[r²SCAN] Na2RhH5 (space group Pnma): convex hull distance ΔE_hull = 3 meV per atom, E_coh = 2.77 eV atom⁻¹, mass per unit volume = 3.16 g/cm^3
[GW (G0W0 from r2SCAN)] lithium yttrium molybdenum oxide LiYMo2O8 (space group P-1, triclinic): calculated band gap = 5.48 eV
[HSE06] Am1 Cl1 Cu6 O8 (space group Fm-3m, cubic): calculated band gap = 0.30 eV
[r²SCAN] Ca1 N2 Si1 (space group Cmce, orthorhombic): number of electrons in occupied 3p states per Si atom = 1.1, silicon 3p band centre (filled states only, valence band top at zero) = -4.78 eV, number of electrons in occupied 2p states per N atom = 4.6, nitrogen 2p band centre (filled states only, valence band top at zero) = -3.06 eV
[r2SCAN+rVV10] RbTlTcCl6 (space group P-31c): convex hull distance ΔE_hull = 105 meV per atom, E_coh = 3.36 eV atom⁻¹, mass per unit volume = 3.69 g/cm^3, formation energy E_f calculated with spin–orbit coupling (SOC) = -1.368 eV atom⁻¹
[r²SCAN] Sr2Zn(SeO3)3 (space group P-1): C11 = 66.4 GPa, C12 = 32.7 GPa, C13 = 39.0 GPa, C22 = 70.1 GPa, C23 = 36.0 GPa, C33 = 78.8 GPa
[r²SCAN] intermetallic Co6NiRh (space group P-6m2, hexagonal): imaginary part of the interband dielectric function at 3 eV = 15, imaginary part of the interband dielectric function at 5 eV = 5.5
[r²SCAN] B4 K2 O7 (space group P-1, triclinic): convex hull distance ΔE_hull = 0.0 meV per atom, E_coh = 6.13 eV atom⁻¹, mass per unit volume = 2.50 g/cm^3